DFT results

Ta(NtBu)(NEt2)3 adsorbed on TiN(111), with a full layer of O in the places of the next N, coverage 0.68 per nm², intact / r²SCAN+rVV10 (remark: an idealized termination; a bond of the surface opens) / surface preparation energy (distortion to the adsorption geometry) 1.52 eV / ΔE_def of the adsorbate 0.71 eV / adsorbate-surface interaction energy E_int at the adsorbed geometry -4.31 eV / E_c^nl contribution to E_ads -1.00 eV
WCl₆ on clean RuAl(110), coverage 1.00 per nm², intact / r²SCAN+rVV10 (remark: at best metastable, as a reacted form is lower in r2SCAN+rVV10) / surface preparation energy (distortion to the adsorption geometry) 0.16 eV / ΔE_def of the adsorbate 0.42 eV / adsorbate-surface interaction energy E_int at the adsorbed geometry -3.57 eV / E_c^nl contribution to E_ads -0.64 eV
tBuCOOH adsorbed on β-Si3N4(0001) with 6.0 NH2 and 6.0 NH per nm², coverage 0.67 per nm², intact / r²SCAN+rVV10 / surface preparation energy (distortion to the adsorption geometry) 0.16 eV / ΔE_def of the adsorbate 0.18 eV / adsorbate-surface interaction energy E_int at the adsorbed geometry -1.22 eV / E_c^nl contribution to E_ads -0.29 eV
BBr3 adsorbed on bare Cu(111), coverage 1.14 per nm², intact / r²SCAN+rVV10 (remark: at best metastable, as a reacted form is lower in r2SCAN+rVV10) / surface preparation energy (distortion to the adsorption geometry) 0.07 eV / ΔE_def of the adsorbate 2.04 eV / adsorbate-surface interaction energy E_int at the adsorbed geometry -3.47 eV / E_c^nl contribution to E_ads -0.58 eV / ZPE change on adsorption -0.03 eV / highest normal-mode wavenumber of the adsorbate in the harmonic approximation 488 cm-1
InMe3 adsorbed on GaN(0001), with OH on three in four of the top Ga atoms and H2O on the rest, coverage 0.95 per nm², intact / r²SCAN+rVV10 (remark: the slab has an unscreened polarization field; the surface is metastable, as it has a lower form; a bond of the surface opens) / surface preparation energy (distortion to the adsorption geometry) 0.16 eV / ΔE_def of the adsorbate 0.14 eV / adsorbate-surface interaction energy E_int at the adsorbed geometry -1.25 eV / E_c^nl contribution to E_ads -0.37 eV
SiMe3(NEt2) adsorbed on W(110), with half a layer of O in threefold hollows (2×1), coverage 0.88 per nm², intact / r²SCAN+rVV10 / surface preparation energy (distortion to the adsorption geometry) 0.02 eV / ΔE_def of the adsorbate 0.17 eV / adsorbate-surface interaction energy E_int at the adsorbed geometry -1.13 eV / E_c^nl contribution to E_ads -0.70 eV
HF adsorbed on Cl-terminated Ge(111), with one Cl on each top Ge atom, coverage 0.80 per nm², intact / r²SCAN+rVV10 / surface preparation energy (distortion to the adsorption geometry) 0.00 eV / ΔE_def of the adsorbate 0.01 eV / adsorbate-surface interaction energy E_int at the adsorbed geometry -0.18 eV / E_c^nl contribution to E_ads -0.05 eV / ZPE change on adsorption 0.02 eV / highest normal-mode wavenumber of the adsorbate in the harmonic approximation 4001 cm-1
CHF₃ adsorbate on the (110) face of fluorinated rutile TiO₂, 5.2 terminal F/nm² and 5.2 bridging F/nm², coverage 0.87 per nm², intact / r²SCAN+rVV10 (remark: the surface is metastable, as it has a lower form) / surface preparation energy (distortion to the adsorption geometry) 0.01 eV / ΔE_def of the adsorbate 0.00 eV / adsorbate-surface interaction energy E_int at the adsorbed geometry -0.28 eV / E_c^nl contribution to E_ads -0.15 eV / ZPE change on adsorption 0.02 eV / highest normal-mode wavenumber of the adsorbate in the harmonic approximation 3131 cm-1
CO adsorbed on 4H-SiC(0001) with monolayer OH termination of the top Si atoms, coverage 1.02 per nm², intact / r²SCAN+rVV10 (remark: an idealized termination) / surface preparation energy (distortion to the adsorption geometry) 0.01 eV / ΔE_def of the adsorbate 0.00 eV / adsorbate-surface interaction energy E_int at the adsorbed geometry -0.15 eV / E_c^nl contribution to E_ads -0.09 eV / ZPE change on adsorption 0.02 eV / highest normal-mode wavenumber of the adsorbate in the harmonic approximation 2190 cm-1
SiMe3(NH2) adsorbed on hydroxylated α-Al2O3(0001), with 15.3 bridging OH per nm², coverage 0.73 per nm², intact / r²SCAN+rVV10 / surface preparation energy (distortion to the adsorption geometry) 0.06 eV / ΔE_def of the adsorbate 0.05 eV / adsorbate-surface interaction energy E_int at the adsorbed geometry -0.81 eV / E_c^nl contribution to E_ads -0.31 eV
C₂H₄/monolayer MoS₂, freestanding, coverage 0.72 per nm², intact / r²SCAN+rVV10 / surface preparation energy (distortion to the adsorption geometry) 0.00 eV / ΔE_def of the adsorbate 0.00 eV / adsorbate-surface interaction energy E_int at the adsorbed geometry -0.19 eV / E_c^nl contribution to E_ads -0.14 eV / ZPE change on adsorption 0.02 eV / highest normal-mode wavenumber of the adsorbate in the harmonic approximation 3218 cm-1
SiMe2Cl2 adsorbed on amorphous HfO2 with 6.7 OH per nm², coverage 0.84 per nm², intact / r²SCAN+rVV10 (remark: one small patch, and a learned potential made the glass; at best metastable, as a reacted form is lower in r2SCAN+rVV10; a bond of the surface opens) / surface preparation energy (distortion to the adsorption geometry) 1.80 eV / ΔE_def of the adsorbate 2.90 eV / adsorbate-surface interaction energy E_int at the adsorbed geometry -5.69 eV / E_c^nl contribution to E_ads -0.52 eV
atomic F adsorbed on amorphous SiO2 with 2.1 OSiMe3 and 2.1 OH per nm², coverage 0.69 per nm² / r²SCAN+rVV10 (remark: one small patch, and a learned potential made the glass; the surface is metastable, as it has a lower form; at best metastable, as a reacted form is lower in r2SCAN+rVV10; a bond of the surface opens) / surface preparation energy (distortion to the adsorption geometry) 5.56 eV / adsorbate-surface interaction energy E_int at the adsorbed geometry -7.34 eV / E_c^nl contribution to E_ads -0.05 eV / ZPE change on adsorption 0.07 eV / highest normal-mode wavenumber of the adsorbate in the harmonic approximation 938 cm-1
HF adsorbed on fluorinated hexagonal La2O3(0001), with 15.0 F per nm², coverage 0.83 per nm², intact / r²SCAN+rVV10 (remark: one of several forms of this termination; the surface is metastable, as it has a lower form) / surface preparation energy (distortion to the adsorption geometry) 0.19 eV / ΔE_def of the adsorbate 0.07 eV / adsorbate-surface interaction energy E_int at the adsorbed geometry -0.93 eV / E_c^nl contribution to E_ads -0.10 eV / ZPE change on adsorption 0.08 eV / highest normal-mode wavenumber of the adsorbate in the harmonic approximation 3077 cm-1
adsorption structure of SiH₂ on unterminated cubic TaN(100), distorted, coverage 0.65 per nm², intact / r²SCAN+rVV10 (remark: the thin slab distorts; the surface is metastable, as it has a lower form; a bond of the surface opens) / surface preparation energy (distortion to the adsorption geometry) 2.34 eV / ΔE_def of the adsorbate 0.11 eV / adsorbate-surface interaction energy E_int at the adsorbed geometry -7.21 eV / E_c^nl contribution to E_ads -0.04 eV / ZPE change on adsorption 0.22 eV / highest normal-mode wavenumber of the adsorbate in the harmonic approximation 2205 cm-1
NO on the Si(100)-(2×1):H surface, one H on every dimer atom, coverage 0.85 per nm², intact / r²SCAN+rVV10 (remark: at best metastable, as a reacted form is lower in r2SCAN+rVV10) / surface preparation energy (distortion to the adsorption geometry) 0.01 eV / ΔE_def of the adsorbate 0.00 eV / adsorbate-surface interaction energy E_int at the adsorbed geometry -0.21 eV / E_c^nl contribution to E_ads -0.12 eV / ZPE change on adsorption 0.02 eV / highest normal-mode wavenumber of the adsorbate in the harmonic approximation 1882 cm-1
HI adsorption complex on clean Ir(111), coverage 0.98 per nm², intact / r²SCAN+rVV10 (remark: at best metastable, as a reacted form is lower in r2SCAN+rVV10) / surface preparation energy (distortion to the adsorption geometry) 0.07 eV / ΔE_def of the adsorbate 0.01 eV / adsorbate-surface interaction energy E_int at the adsorbed geometry -0.86 eV / E_c^nl contribution to E_ads -0.31 eV / ZPE change on adsorption 0.03 eV / highest normal-mode wavenumber of the adsorbate in the harmonic approximation 2129 cm-1
atomic H adsorbed on AlN(10-10), with one F on each top Al and one H on each top N, coverage 1.08 per nm² / r²SCAN+rVV10 / surface preparation energy (distortion to the adsorption geometry) 0.00 eV / adsorbate-surface interaction energy E_int at the adsorbed geometry -0.11 eV / E_c^nl contribution to E_ads -0.04 eV / ZPE change on adsorption 0.03 eV / highest normal-mode wavenumber of the adsorbate in the harmonic approximation 256 cm-1
RuCp2 adsorbed on bare In0.5Ga0.5As(110), coverage 0.69 per nm², intact / r²SCAN+rVV10 (remark: the alloy is an ordered stand-in) / surface preparation energy (distortion to the adsorption geometry) 0.05 eV / ΔE_def of the adsorbate 0.02 eV / adsorbate-surface interaction energy E_int at the adsorbed geometry -0.85 eV / E_c^nl contribution to E_ads -0.45 eV
InMe3 adsorbed on amorphous Si2N2O with 1.7 NH2, 3.4 OH and 3.4 NH per nm², coverage 0.85 per nm², intact / r²SCAN+rVV10 (remark: one small patch, and a learned potential made the glass; the surface is metastable, as it has a lower form) / surface preparation energy (distortion to the adsorption geometry) 0.19 eV / ΔE_def of the adsorbate 0.10 eV / adsorbate-surface interaction energy E_int at the adsorbed geometry -1.33 eV / E_c^nl contribution to E_ads -0.39 eV
HCl adsorption on fluorinated bixbyite Y₂O₃(111), F coverage 9.3 nm⁻², coverage 0.52 per nm², intact / r²SCAN+rVV10 (remark: one of several forms of this termination; at best metastable, as a reacted form is lower in r2SCAN+rVV10; a bond of the surface opens) / surface preparation energy (distortion to the adsorption geometry) 0.44 eV / ΔE_def of the adsorbate 0.41 eV / adsorbate-surface interaction energy E_int at the adsorbed geometry -1.43 eV / E_c^nl contribution to E_ads -0.15 eV / ZPE change on adsorption 0.04 eV / highest normal-mode wavenumber of the adsorbate in the harmonic approximation 1263 cm-1
EtSH adsorbed on Si0.5Ge0.5(100), with OH on each dimer's Si and H on its Ge, on alternate sides of the row, coverage 0.82 per nm², intact / r²SCAN+rVV10 (remark: one random arrangement of the alloy) / surface preparation energy (distortion to the adsorption geometry) 0.15 eV / ΔE_def of the adsorbate 0.01 eV / adsorbate-surface interaction energy E_int at the adsorbed geometry -0.74 eV / E_c^nl contribution to E_ads -0.24 eV
SiCl₄ adsorbate on a fluorinated m-ZrO₂(1̄11) slab, 18.0 F atoms/nm², coverage 0.75 per nm², intact / r²SCAN+rVV10 (remark: the surface is metastable, as it has a lower form) / surface preparation energy (distortion to the adsorption geometry) 0.01 eV / ΔE_def of the adsorbate 0.01 eV / adsorbate-surface interaction energy E_int at the adsorbed geometry -0.48 eV / E_c^nl contribution to E_ads -0.33 eV / ZPE change on adsorption 0.01 eV / highest normal-mode wavenumber of the adsorbate in the harmonic approximation 619 cm-1
GaEt3 adsorbed on bare Ru(0001), coverage 0.99 per nm², intact / r²SCAN+rVV10 (remark: at best metastable, as a reacted form is lower in r2SCAN+rVV10) / surface preparation energy (distortion to the adsorption geometry) 0.22 eV / ΔE_def of the adsorbate 0.64 eV / adsorbate-surface interaction energy E_int at the adsorbed geometry -3.18 eV / E_c^nl contribution to E_ads -0.94 eV